Calculated properties

Compound & System & Method & Remark & Result \\
\hline
aqueous oxidation of the Si-Si bond of SiH2(OH)-SiH2BH3⁻ (a cluster model of boron-doped silicon) by H2O2 & 3 further explicit waters, etchant at 1 mol/L, multistep oxidation & ωB97M-V/SMD//B3LYP-D4 & this method missed its lab check & ΔE_elec of the reactant complex vs. separated reactants -43.9 kJ/mol; E_elec rel. to isolated reactants (TS1, Si-O formation, 3 × H transfer) 50.4 kJ/mol; electronic energy of the intermediate adduct with respect to the isolated reactants 37.4 kJ/mol; electronic energy of the second transition state relative to the separated reactants (Si-O forms, Si-Si breaks, O-O breaks and 3 H transfers) 66.7 kJ/mol; ΔEel(separated reactants → product complex) -585.3 kJ/mol \\
Si–O bond cleavage in Si(OH)3-OSiH3 (a cluster model of SiO2) by HF in aqueous solution & 2 further explicit waters, etchant at 1 mol/L, associative path & ωB97M-V/SMD//B3LYP-D4 & this method missed its lab check & ΔE_elec of the reactant complex vs. separated reactants -34.7 kJ/mol; E_elec rel. to isolated reactants (TS1, Si-F formation, 2 × H transfer) -3.6 kJ/mol; electronic energy of the first intermediate (adduct) relative to the separated reactants -22.3 kJ/mol; ΔE(TS2, H transfer) relative to separated reactants -23.2 kJ/mol; Eel(INT2, adduct) − Eel(separated reactants) -30.8 kJ/mol; electronic energy of the third transition state (Si–O bond breaking) with respect to the separated reactants -27.6 kJ/mol \\
HF2⁻ attack on a Ga(OH)2(H2O)-NHGa(OH)2(H2O) cluster representing GaN with Ga–N bond rupture in aqueous medium & 3 further explicit waters, etchant at 1 mol/L, a path on which the metal first binds the new group & ωB97M-V/SMD//B3LYP-D4 & this method missed its lab check; includes the metal's uptake of water; the metal may hold too few waters; forms with a further bridge, which can be much lower, were left out & ΔE_elec of the reactant complex vs. separated reactants -83.8 kJ/mol; electronic energy ΔE of the first TS (formation of the gallium-fluorine bond) with the isolated reactants as zero -56.5 kJ/mol; relative electronic energy of IM1 with the bond uncleaved and a new non-water group on the metal center (separated reactants as zero) -90.0 kJ/mol; electronic energy of the second transition state relative to the separated reactants (Ga-F forms and 2 H transfers) -82.0 kJ/mol; electronic energy change from separated reactants to the second intermediate, in which the metal has gained a ligand other than water and the bond is still intact -125.9 kJ/mol; electronic energy of the third transition state (Ga–N bond breaking) with respect to the separated reactants -53.8 kJ/mol \\
Si-F hydrolysis of SiH(SiH3)2-F by H2O (halogen-etched Si cluster model, aqueous) & 3 further explicit waters, in pure water, associative path & ωB97M-V/SMD//B3LYP-D4 & this method missed its lab check & ΔE_elec of the reactant complex vs. separated reactants -30.5 kJ/mol; E_elec rel. to isolated reactants (TS1, Si-O formation, 2 × H transfer) 18.3 kJ/mol; electronic energy of the intermediate adduct with respect to the isolated reactants 19.3 kJ/mol; ΔEel(TS2, Si–F cleavage + 2 H transfers) vs. separated reactants 20.3 kJ/mol; ΔEel(separated reactants → product complex) -12.9 kJ/mol \\
the aqueous cleavage of the Sn-O bond of Sn(OH)3-OSn(OH)3 (a cluster model of SnO2) by oxalic acid & 3 further explicit waters, etchant at 1 mol/L, a path on which the metal first binds the new group & ωB97M-V/SMD//B3LYP-D4 & this method missed its lab check; includes the metal's uptake of water; the metal may hold too few waters; forms with a further bridge, which can be much lower, were left out & ΔE_elec of the reactant complex vs. separated reactants -125.7 kJ/mol; electronic energy of the first transition state (Sn–O bond formation with hydrogen transfer) with respect to the isolated reactants -113.4 kJ/mol; relative electronic energy of IM1 with the bond uncleaved and a new non-water group on the metal center (separated reactants as zero) -159.6 kJ/mol; ΔE(TS2, H transfer) relative to separated reactants -143.6 kJ/mol; electronic energy change from separated reactants to the second intermediate, in which the metal has gained a ligand other than water and the bond is still intact -158.0 kJ/mol; electronic energy of TS3 (Sn–O bond formation) relative to separated reactants -155.7 kJ/mol \\
Sc–N bond cleavage in Sc(OH)2(H2O)-NHSc(OH)2(H2O) (a cluster model of ScN) by HCl in aqueous solution & 3 further explicit waters, etchant at 1 mol/L, its parts already together, a path on which the metal first binds the new group & ωB97M-V/SMD//B3LYP-D4 & this method missed its lab check; includes the metal's uptake of water; the metal may hold too few waters; forms with a further bridge, which can be much lower, were left out & ΔE_elec of the reactant complex vs. separated reactants -206.7 kJ/mol; electronic energy ΔE of the first TS (formation of the scandium-chlorine bond) with the isolated reactants as zero -165.3 kJ/mol; electronic energy of the intermediate (bond intact, new non-water ligand on the metal) relative to separated reactants -206.0 kJ/mol; electronic energy of TS2 (Sc-N bond cleavage and H transfer) relative to the separated reactants -144.9 kJ/mol; ΔEel(separated reactants → product complex) -240.6 kJ/mol \\
aqueous cleavage of the Zn-O bond of Zn(OH)(H2O)2-OZn(OH)(H2O)2 (a cluster model of an oxide of In, Ga, Zn or Sn, such as IGZO or ITO) by F⁻ & 3 further explicit waters, etchant at 1 mol/L, a path on which the metal first binds the new group & ωB97M-V/SMD//B3LYP-D4 & this method missed its lab check; includes the metal's uptake of water; the metal may hold too few waters; forms with a further bridge, which can be much lower, were left out & ΔE_elec of the reactant complex vs. separated reactants -84.9 kJ/mol; electronic energy ΔE of the first TS (formation of the zinc-fluorine bond) with the isolated reactants as zero -65.7 kJ/mol; electronic energy of the intermediate (bond intact, new non-water ligand on the metal) relative to separated reactants -91.4 kJ/mol; electronic energy of the second transition state (Zn–O bond breaking) with respect to the isolated reactants -47.6 kJ/mol; ΔEel(separated reactants → product complex) -78.2 kJ/mol \\
the aqueous cleavage of the Si-O bond of Si(OH)F2-OSiH3 (a cluster model of SiO2) by water (helped by H2PO4⁻) & 3 further explicit waters, etchant at 1 mol/L, associative path & ωB97M-V/SMD//B3LYP-D4 & this method missed its lab check & ΔE_elec of the reactant complex vs. separated reactants -50.3 kJ/mol; electronic energy ΔE of the first TS (formation of the silicon-oxygen bond) with the isolated reactants as zero -36.6 kJ/mol; electronic energy of the first intermediate (adduct) relative to the separated reactants -45.0 kJ/mol; ΔE(TS2, H transfer) relative to separated reactants -39.1 kJ/mol; Eel(INT2, adduct) − Eel(separated reactants) -56.2 kJ/mol; ΔEel of the H-transfer transition state TS3 vs. separated reactants -25.0 kJ/mol \\
Si–N bond-breaking reaction between H3PO4 and Si(NH2)3-NHSi(NH2)3 (silicon nitride in the cluster approximation) under aqueous conditions & 3 further explicit waters, etchant at 1 mol/L, associative path & ωB97M-V/SMD//B3LYP-D4 & this method missed its lab check & ΔE_elec of the reactant complex vs. separated reactants -104.1 kJ/mol; electronic energy ΔE of the first TS (formation of the silicon-oxygen bond) with the isolated reactants as zero -90.6 kJ/mol; electronic energy of the first intermediate (adduct) relative to the separated reactants -160.2 kJ/mol; ΔE(TS2, H transfer) relative to separated reactants -113.2 kJ/mol; Eel(INT2, adduct) − Eel(separated reactants) -147.1 kJ/mol; electronic energy of the third transition state (Si–N bond breaking) with respect to the separated reactants -126.5 kJ/mol \\
aqueous cleavage of the Ge-O bond of GeH2(SiH3)-OH (a cluster model of SiGe) by OH⁻ & 3 further explicit waters, etchant at 1 mol/L, associative path & ωB97M-V/SMD//B3LYP-D4 & this method missed its lab check & ΔE_elec of the reactant complex vs. separated reactants -44.5 kJ/mol; electronic energy of the first transition state (Ge–O bond formation with hydrogen transfer) with respect to the isolated reactants -19.9 kJ/mol; electronic energy of the intermediate adduct with respect to the isolated reactants -38.7 kJ/mol; electronic energy of TS2 (Ge-O bond cleavage and H transfer) relative to the separated reactants -19.2 kJ/mol; ΔEel(separated reactants → product complex) -43.9 kJ/mol \\
Si–O bond cleavage in SiF3-OSi(OH)3 (a cluster model of SiO2) by HCl in aqueous solution & 3 further explicit waters, etchant at 1 mol/L, its parts already together, associative path & ωB97M-V/SMD//B3LYP-D4 & this method missed its lab check & ΔE_elec of the reactant complex vs. separated reactants -46.6 kJ/mol; electronic energy of the first transition state relative to the separated reactants (Si-Cl forms and Si-O forms) 5.5 kJ/mol; electronic energy of the first intermediate (adduct) relative to the separated reactants -19.7 kJ/mol; ΔE(TS2, H transfer) relative to separated reactants -15.1 kJ/mol; Eel(INT2, adduct) − Eel(separated reactants) -16.5 kJ/mol; electronic energy of the third transition state (Si–O bond breaking) with respect to the separated reactants 3.9 kJ/mol \\
H3O⁺-promoted hydrolysis of the Si–N bond of the Si3N4 model cluster SiF3-N(SiH3)2 in water & 3 further explicit waters, etchant at 1 mol/L, associative path & ωB97M-V/SMD//B3LYP-D4 & this method missed its lab check & ΔE_elec of the reactant complex vs. separated reactants -26.9 kJ/mol; electronic energy ΔE of the first TS (formation of the silicon-oxygen bond) with the isolated reactants as zero -10.1 kJ/mol; electronic energy of the first intermediate (adduct) relative to the separated reactants -24.2 kJ/mol; electronic energy of the second transition state (2 hydrogen transfers) with respect to the isolated reactants -9.5 kJ/mol; Eel(INT2, adduct) − Eel(separated reactants) -20.4 kJ/mol; ΔEel of the H-transfer transition state TS3 vs. separated reactants -2.2 kJ/mol \\
aqueous oxidation of the Si-P bond of SiH2(OH)-PH2 (a cluster model of phosphorus-doped silicon) by HO2⁻ & 3 further explicit waters, etchant at 1 mol/L, multistep oxidation & ωB97M-V/SMD//B3LYP-D4 & this method missed its lab check & ΔE_elec of the reactant complex vs. separated reactants -65.9 kJ/mol; electronic energy ΔE of the first TS (formation of the silicon-oxygen bond) with the isolated reactants as zero -38.4 kJ/mol; electronic energy of the intermediate adduct with respect to the isolated reactants -67.1 kJ/mol; electronic energy of the second transition state relative to the separated reactants (P-O forms, Si-P breaks, O-O breaks and H transfer) -27.7 kJ/mol; ΔEel(separated reactants → product complex) -473.2 kJ/mol \\
water-induced rupture of the Ge–Ge bond in the model SiGe cluster Ge(SiH3)2(OH)-GeH3 in aqueous medium & 3 further explicit waters, in pure water, associative path & ωB97M-V/SMD//B3LYP-D4 & this method missed its lab check & ΔE_elec of the reactant complex vs. separated reactants -34.4 kJ/mol; electronic energy of the first transition state (Ge–O bond formation with hydrogen transfer) with respect to the isolated reactants 87.5 kJ/mol; electronic energy of the first intermediate (adduct) relative to the separated reactants 87.0 kJ/mol; TS2 electronic energy referenced to the free reactants (Ge-Ge bond-breaking step) 96.9 kJ/mol; Eel(INT2, bond cleaved, new group on the center) − Eel(separated reactants) 90.9 kJ/mol; ΔEel of the H-transfer transition state TS3 vs. separated reactants 103.1 kJ/mol \\
wet-chemical oxidation of the Si-H bond in a SiH(SiH3)2-H cluster representing silicon by aqueous HO2⁻ & no further explicit waters, etchant at 1 mol/L & ωB97M-V/SMD//B3LYP-D4 & this method missed its lab check; with so few waters the separated reactants lie too high, so the etchant seems too reactive & ΔE_elec of the reactant complex vs. separated reactants -11.2 kJ/mol; ΔEel(separated reactants → product complex) -470.0 kJ/mol \\
Si-H scission by HF (aq., Si(GeH3)(SiH3)(OH)-H cluster for SiGe) & 3 further explicit waters, etchant at 1 mol/L, associative path & ωB97M-V/SMD//B3LYP-D4 & this method missed its lab check & ΔE_elec of the reactant complex vs. separated reactants -32.3 kJ/mol; E_elec rel. to isolated reactants (TS1, Si-F formation, 2 × H transfer) 3.3 kJ/mol; electronic energy of the intermediate adduct with respect to the isolated reactants -9.1 kJ/mol; electronic energy of transition state 2, where the silicon–hydrogen bond breaks and hydrogen is transferred, relative to infinitely separated reactants 20.0 kJ/mol; ΔEel(separated reactants → product complex) -101.9 kJ/mol \\
aqueous reaction in which water splits the Si-O bond of Si(OH)3-OPO(OH)2 (a molecular model of phosphosilicate glass) & 3 further explicit waters, in pure water, associative path & ωB97M-V/SMD//B3LYP-D4 & this method missed its lab check & ΔE_elec of the reactant complex vs. separated reactants -78.1 kJ/mol; electronic energy ΔE of the first TS (formation of the silicon-oxygen bond) with the isolated reactants as zero -45.4 kJ/mol; electronic energy of the first intermediate (adduct) relative to the separated reactants -48.4 kJ/mol; ΔE(TS2, H transfer) relative to separated reactants -30.2 kJ/mol; Eel(INT2, adduct) − Eel(separated reactants) -41.0 kJ/mol; electronic energy of the third transition state (Si–O bond breaking) with respect to the separated reactants -38.4 kJ/mol \\
Si–H bond-breaking reaction of Si(GeH3)(SiH3)(OH)–H, a cluster model for SiGe, with OH⁻(aq) & 3 further explicit waters, etchant at 1 mol/L, associative path & ωB97M-V/SMD//B3LYP-D4 & this method missed its lab check & ΔE_elec of the reactant complex vs. separated reactants -77.1 kJ/mol; electronic energy of the first transition state (Si–O bond formation with hydrogen transfer) with respect to the isolated reactants -22.8 kJ/mol; electronic energy of the intermediate adduct with respect to the isolated reactants -72.9 kJ/mol; electronic energy of the second transition state relative to the separated reactants (Si-H breaks and 2 H transfers) -18.6 kJ/mol; ΔEel(separated reactants → product complex) -127.2 kJ/mol \\
cleavage of the Si–Si bond in the Si cluster model Si(OH)2F-SiH3 by HF in water & 3 further explicit waters, etchant at 1 mol/L, associative path & ωB97M-V/SMD//B3LYP-D4 & this method missed its lab check & ΔE_elec of the reactant complex vs. separated reactants -36.4 kJ/mol; E_elec rel. to isolated reactants (TS1, Si-F formation, 2 × H transfer) -21.5 kJ/mol; electronic energy of the intermediate adduct with respect to the isolated reactants -47.9 kJ/mol; electronic energy of the second transition state relative to the separated reactants (Si-Si breaks and 3 H transfers) 30.5 kJ/mol; ΔEel(separated reactants → product complex) -160.8 kJ/mol \\
Si etch reaction in which HF(aq) and H3O⁺(aq) cleave the Si-Si bond of the model cluster SiH(SiH3)2-SiH3 & 3 further explicit waters, etchant at 1 mol/L, its parts already together, associative path & ωB97M-V/SMD//B3LYP-D4 & this method missed its lab check & ΔE_elec of the reactant complex vs. separated reactants -20.2 kJ/mol; E_elec rel. to isolated reactants (TS1, Si-F formation, 4 × H transfer) 89.4 kJ/mol; electronic energy of the intermediate adduct with respect to the isolated reactants 65.7 kJ/mol; electronic energy of the second transition state relative to the separated reactants (Si-Si breaks and H transfer) 87.3 kJ/mol; ΔEel(separated reactants → product complex) -89.9 kJ/mol \\
Si-C bond-breaking step in wet etching of low-k SiCOH (modeled by the Si(OSiH3)3-CH3 cluster) by aqueous NH2O⁻ & 3 further explicit waters, etchant at 1 mol/L, associative path & ωB97M-V/SMD//B3LYP-D4 & this method missed its lab check & ΔE_elec of the reactant complex vs. separated reactants -31.5 kJ/mol; electronic energy ΔE of the first TS (formation of the silicon-oxygen bond) with the isolated reactants as zero -16.2 kJ/mol; electronic energy of the first intermediate (adduct) relative to the separated reactants -56.3 kJ/mol; ΔEel(TS2, Si–O formation) vs. separated reactants -11.1 kJ/mol; Eel(INT2, adduct) − Eel(separated reactants) -32.0 kJ/mol; ΔEel(TS3, Si–C cleavage + H transfer) vs. separated reactants 45.2 kJ/mol \\
aqueous cleavage of the Si-Si bond of Si(OH)-Si at a corner of a ten-atom cage cut from silicon and capped with H, as on a (111) face (a cluster model of silicon) by water & 3 further explicit waters, in pure water, associative path & ωB97M-V/SMD//B3LYP-D4 & this method missed its lab check & ΔE_elec of the reactant complex vs. separated reactants -33.3 kJ/mol; electronic energy of the first intermediate (adduct) relative to the separated reactants 39.3 kJ/mol; Eel(INT2, bond cleaved, new group on the center) − Eel(separated reactants) 55.3 kJ/mol; E_rel of TS3 (2 H transfers, electronic energy, zero at isolated reactants) 65.0 kJ/mol; ΔEel(separated reactants → product complex) -100.0 kJ/mol \\
aqueous cleavage of the Al-O bond of [Al(OH)3-OSi(OH)3]⁻ (a cluster model of a silicate of Al) by water & 3 further explicit waters, in pure water, hydrolysis & ωB97M-V/SMD//B3LYP-D4 & this method missed its lab check; includes the metal's uptake of water; the metal may hold too few waters; forms with a further bridge, which can be much lower, were left out & ΔE_elec of the reactant complex vs. separated reactants -63.7 kJ/mol; electronic energy of the transition state relative to the separated reactants (Al-O breaks and 2 H transfers) 24.4 kJ/mol; ΔEel(separated reactants → product complex) -43.6 kJ/mol \\
Ge-O bond rupture in the SiGe-oxide model cluster Ge(OH)3-OSi(OH)3 by the F⁻ anion in aqueous media & 3 further explicit waters, etchant at 1 mol/L, associative path & ωB97M-V/SMD//B3LYP-D4 & this method missed its lab check & ΔE_elec of the reactant complex vs. separated reactants -91.3 kJ/mol; electronic energy ΔE of the first TS (formation of the germanium-fluorine bond) with the isolated reactants as zero -79.3 kJ/mol; electronic energy of the intermediate adduct with respect to the isolated reactants -99.7 kJ/mol; electronic energy of the second transition state (Ge–O bond breaking) with respect to the isolated reactants -35.8 kJ/mol; ΔEel(separated reactants → product complex) -92.0 kJ/mol \\
H2PO4⁻ attack on a TaO(OH)2-OTaO(OH)2 cluster representing Ta2O5 with Ta–O bond rupture in aqueous medium & 3 further explicit waters, etchant at 1 mol/L, a path on which the metal first binds the new group & ωB97M-V/SMD//B3LYP-D4 & this method missed its lab check; includes the metal's uptake of water; the metal may hold too few waters; forms with a further bridge, which can be much lower, were left out & ΔE_elec of the reactant complex vs. separated reactants -121.7 kJ/mol; electronic energy ΔE of the first TS (formation of the tantalum-oxygen bond) with the isolated reactants as zero -113.8 kJ/mol; relative electronic energy of IM1 with the bond uncleaved and a new non-water group on the metal center (separated reactants as zero) -169.3 kJ/mol; ΔE(TS2, H transfer) relative to separated reactants -134.4 kJ/mol; electronic energy change from separated reactants to the second intermediate, in which the metal has gained a ligand other than water and the bond is still intact -155.9 kJ/mol; electronic energy of the third transition state (Ta–O bond breaking) with respect to the separated reactants -129.8 kJ/mol \\
H2PO4⁻ attack on a Ga(OH)2(H2O)-NHGa(OH)2(H2O) cluster representing GaN with Ga–N bond rupture in aqueous medium & 3 further explicit waters, etchant at 1 mol/L, a path on which the metal first binds the new group & ωB97M-V/SMD//B3LYP-D4 & this method missed its lab check; includes the metal's uptake of water; the metal may hold too few waters; forms with a further bridge, which can be much lower, were left out & ΔE_elec of the reactant complex vs. separated reactants -85.7 kJ/mol; electronic energy ΔE of the first TS (formation of the gallium-oxygen bond) with the isolated reactants as zero -68.0 kJ/mol; electronic energy of the intermediate (bond intact, new non-water ligand on the metal) relative to separated reactants -106.8 kJ/mol; electronic energy of the second transition state (Ga–N bond breaking) with respect to the isolated reactants -55.3 kJ/mol; ΔEel(separated reactants → product complex) -108.0 kJ/mol \\
aqueous cleavage of the Si-O bond of Si(CH=CH2)(OH)2-OSiH3 (a cluster model of a low-k film or a silane's monolayer) by H3PO4 & 3 further explicit waters, etchant at 1 mol/L, associative path & ωB97M-V/SMD//B3LYP-D4 & this method missed its lab check & ΔE_elec of the reactant complex vs. separated reactants -48.6 kJ/mol; electronic energy ΔE of the first TS (formation of the silicon-oxygen bond) with the isolated reactants as zero -11.7 kJ/mol; electronic energy of the first intermediate (adduct) relative to the separated reactants -13.8 kJ/mol; ΔE(TS2, H transfer) relative to separated reactants 12.4 kJ/mol; Eel(INT2, adduct) − Eel(separated reactants) -10.0 kJ/mol; electronic energy of the third transition state (Si–O bond breaking) with respect to the separated reactants -5.3 kJ/mol \\
Ge–O bond cleavage in GeCl3-OGeH3 (a cluster model of GeO2) by HF in aqueous solution & 3 further explicit waters, etchant at 1 mol/L, associative path & ωB97M-V/SMD//B3LYP-D4 & this method missed its lab check & ΔE_elec of the reactant complex vs. separated reactants -19.6 kJ/mol; E_elec rel. to isolated reactants (TS1, Ge-F formation, 2 × H transfer) -16.8 kJ/mol; electronic energy of the first intermediate (adduct) relative to the separated reactants -44.3 kJ/mol; electronic energy of the second transition state relative to the separated reactants (Ge-O forms and H transfer) -26.5 kJ/mol; Eel(INT2, adduct) − Eel(separated reactants) -66.9 kJ/mol; ΔEel(TS3, Ge–O cleavage + H transfer) vs. separated reactants -22.6 kJ/mol \\
the aqueous cleavage of the Si-O bond of SiF-O at a corner of the cage Si4O6, whose other corners bear H (a cluster model of SiO2) by HF with H3O⁺ & 3 further explicit waters, etchant at 1 mol/L, its parts already together, associative path & ωB97M-V/SMD//B3LYP-D4 & this method missed its lab check & ΔE_elec of the reactant complex vs. separated reactants -23.3 kJ/mol; electronic energy of the first transition state (Si–F bond formation with hydrogen transfer) with respect to the isolated reactants -14.1 kJ/mol; electronic energy of the intermediate adduct with respect to the isolated reactants -46.6 kJ/mol; electronic energy of TS2 (Si-O bond cleavage and H transfer) relative to the separated reactants -41.3 kJ/mol; ΔEel(separated reactants → product complex) -116.1 kJ/mol \\
aqueous cleavage of the Sn-O bond of Sn(OH)3-OZn(OH)(H2O)2 (a cluster model of an oxide of In, Ga, Zn or Sn, such as IGZO or ITO) by acid hydrolysis with H3O⁺ & 3 further explicit waters, etchant at 1 mol/L, hydrolysis & ωB97M-V/SMD//B3LYP-D4 & this method missed its lab check; includes the metal's uptake of water; the metal may hold too few waters; forms with a further bridge, which can be much lower, were left out & ΔE_elec of the reactant complex vs. separated reactants -194.7 kJ/mol; transition-state electronic energy for Sn–O bond cleavage relative to separated reactants -118.9 kJ/mol; ΔEel(separated reactants → product complex) -169.6 kJ/mol \\
aqueous cleavage of the Si-Si bond of Si(SiH3)(CH3)(OH)-SiH3 (a cluster model of silicon with carbon) by OH⁻ & 3 further explicit waters, etchant at 1 mol/L, associative path & ωB97M-V/SMD//B3LYP-D4 & this method missed its lab check & ΔE_elec of the reactant complex vs. separated reactants -72.3 kJ/mol; electronic energy of the first transition state (Si–O bond formation with hydrogen transfer) with respect to the isolated reactants -15.8 kJ/mol; electronic energy of the first intermediate (adduct) relative to the separated reactants -42.7 kJ/mol; TS2 electronic energy referenced to the free reactants (Si-Si bond-breaking step) -16.4 kJ/mol; Eel(INT2, bond cleaved, new group on the center) − Eel(separated reactants) -79.4 kJ/mol; ΔEel of the H-transfer transition state TS3 vs. separated reactants -61.0 kJ/mol \\
cleavage of the Ge–Ge bond in GeH2(OH)-GeH3 (Ge cluster model) by HF in aqueous solution & 3 further explicit waters, etchant at 1 mol/L, associative path & ωB97M-V/SMD//B3LYP-D4 & this method missed its lab check & ΔE_elec of the reactant complex vs. separated reactants -31.6 kJ/mol; E_elec rel. to isolated reactants (TS1, Ge-F formation, 4 × H transfer) 11.5 kJ/mol; electronic energy of the first intermediate (adduct) relative to the separated reactants -48.3 kJ/mol; Eel(INT2, bond cleaved, new group on the center) − Eel(separated reactants) 93.9 kJ/mol; E_rel of TS3 (2 H transfers, electronic energy, zero at isolated reactants) 94.6 kJ/mol; ΔEel(separated reactants → product complex) -41.6 kJ/mol \\